RPBE//rev-vdW-DF2 predicts that adsorbed H atom on the (0001) surface of Ru precovered with 1.9 CF3C(O)CHC(O)CF3 per nm² (1.59 nm² cell, hfac: hexafluoroacetylacetonate) (remark: the same calculation in rev-vdW-DF2 missed its lab check on clean surfaces; the clean surface's cell may differ in width) has a ΔΔE_ads vs. clean surface (positive = weaker binding) of -0.11 eV.